Simulation summary

ferroelectric orthorhombic (Pca2_1) Hf0.5Zr0.5O2(111) sandwiched between short-circuited Ir(111) electrodes, 6 cation planes thick, ordered alloy, fcc Ir strained to fit the film, abrupt single-domain model, polarization counted from cubic fluorite, polarized from bottom to top, with one O vacancy just above cation plane 5 from the bottom (by its place in the cubic fluorite), on a site that is fourfold in the bulk, one per 45 Å², neutral cell by r2SCAN+rVV10 (remark: not checked against measurements) -> distance between the vacant site and its nearest Zr neighbour in the relaxed structure 2.39 Å, distance between the vacant site and its nearest O neighbour in the relaxed structure 2.24 Å, distance between the vacant site and its nearest Hf neighbour in the relaxed structure 2.29 Å